{"compound": "MoV", "space_group": "Pm-3m, No. 221", "method": "vdW-DF3-opt2", "elastic stiffness constant C44 [GPa]": 53.11, "ν (Hill average)": 0.357, "polycrystalline longitudinal sound velocity [km s⁻¹]": 6.249, "v_t (polycrystal) [km s⁻¹]": 2.950, "θ_D from elastic constants [K]": 408.4}
{"compound": "α-RbN3", "space_group": "I4/mcm", "method": "r²SCAN", "elastic stiffness constant C44 [GPa]": 10.09, "ν (Hill average)": 0.287, "polycrystalline longitudinal sound velocity [km s⁻¹]": 3.651, "v_t (polycrystal) [km s⁻¹]": 1.994, "θ_D from elastic constants [K]": 250.0}
{"compound": "Cu3HfTi", "space_group": "P4/nmm, No. 129", "method": "MACE-MPA-0 (machine-learned potential)", "elastic stiffness constant C44 [GPa]": 63.14, "ν (Hill average)": 0.343}
{"compound": "Cd2P2Ra", "space_group": "I4/mmm, No. 139", "method": "GGA-PBEsol", "elastic stiffness constant C44 [GPa]": 16.45, "ν (Hill average)": 0.289, "polycrystalline longitudinal sound velocity [km s⁻¹]": 3.531, "v_t (polycrystal) [km s⁻¹]": 1.925, "θ_D from elastic constants [K]": 219.7}
{"compound": "Co3CuRu", "space_group": "R3m, No. 160", "method": "PET-OMat-S (machine-learned potential)", "elastic stiffness constant C44 [GPa]": 77.16, "ν (Hill average)": 0.290, "polycrystalline longitudinal sound velocity [km s⁻¹]": 5.700, "v_t (polycrystal) [km s⁻¹]": 3.099, "θ_D from elastic constants [K]": 451.6}
{"compound": "As4Pd3Sr2Ti", "space_group": "P-4m2, No. 115", "method": "PET-OMat-S (machine-learned potential)", "elastic stiffness constant C44 [GPa]": 31.30, "ν (Hill average)": 0.354}
{"compound": "Ti4AuC2As", "space_group": "P-6m2", "method": "PET-OMat-S (machine-learned potential)", "elastic stiffness constant C44 [GPa]": 72.46, "ν (Hill average)": 0.309, "polycrystalline longitudinal sound velocity [km s⁻¹]": 5.810, "v_t (polycrystal) [km s⁻¹]": 3.056, "θ_D from elastic constants [K]": 425.4}
{"compound": "CdLi2Se4Si", "space_group": "I-42m, No. 121", "method": "HSE06", "elastic stiffness constant C44 [GPa]": 19.19, "ν (Hill average)": 0.304, "polycrystalline longitudinal sound velocity [km s⁻¹]": 3.860, "v_t (polycrystal) [km s⁻¹]": 2.049, "θ_D from elastic constants [K]": 236.6}
{"compound": "TaCoNi", "space_group": "I4mm", "method": "PET-OMat-S (machine-learned potential)", "elastic stiffness constant C44 [GPa]": 71.63, "ν (Hill average)": 0.373}
{"compound": "Ag3Cu7", "space_group": "P4mm", "method": "MEAM (force field)", "elastic stiffness constant C44 [GPa]": 81.86, "ν (Hill average)": 0.326, "polycrystalline longitudinal sound velocity [km s⁻¹]": 4.640, "v_t (polycrystal) [km s⁻¹]": 2.357, "θ_D from elastic constants [K]": 331.9}
{"compound": "Ge2K2O7Pb2", "space_group": "P-3, No. 147", "method": "MACE-MPA-0 (machine-learned potential)", "elastic stiffness constant C44 [GPa]": 12.93, "ν (Hill average)": 0.287, "polycrystalline longitudinal sound velocity [km s⁻¹]": 3.533, "v_t (polycrystal) [km s⁻¹]": 1.932, "θ_D from elastic constants [K]": 241.0}
{"compound": "Tl2PtCl5Br", "space_group": "I4mm", "method": "MACE-MPA-0 (machine-learned potential)", "elastic stiffness constant C44 [GPa]": 5.52, "ν (Hill average)": 0.241, "polycrystalline longitudinal sound velocity [km s⁻¹]": 1.711, "v_t (polycrystal) [km s⁻¹]": 0.999, "θ_D from elastic constants [K]": 106.0}
{"compound": "YScCSe", "space_group": "R3m", "method": "GGA-PBEsol", "elastic stiffness constant C44 [GPa]": 67.02, "ν (Hill average)": 0.248, "polycrystalline longitudinal sound velocity [km s⁻¹]": 6.170, "v_t (polycrystal) [km s⁻¹]": 3.573, "θ_D from elastic constants [K]": 453.3}
{"compound": "Rh8W", "space_group": "I4/mmm, No. 139", "method": "MACE-MPA-0 (machine-learned potential)", "elastic stiffness constant C44 [GPa]": 185.7, "ν (Hill average)": 0.275, "polycrystalline longitudinal sound velocity [km s⁻¹]": 6.101, "v_t (polycrystal) [km s⁻¹]": 3.397, "θ_D from elastic constants [K]": 463.0}
{"compound": "Ir3Si2", "space_group": "P-3m1, No. 164", "method": "PET-OMat-S (machine-learned potential)", "elastic stiffness constant C44 [GPa]": 144.5, "ν (Hill average)": 0.307, "polycrystalline longitudinal sound velocity [km s⁻¹]": 5.107, "v_t (polycrystal) [km s⁻¹]": 2.693, "θ_D from elastic constants [K]": 368.1}
{"compound": "Sc3Cu7Zn2", "space_group": "R-3m", "method": "MACE-MPA-0 (machine-learned potential)", "elastic stiffness constant C44 [GPa]": 34.90, "ν (Hill average)": 0.331}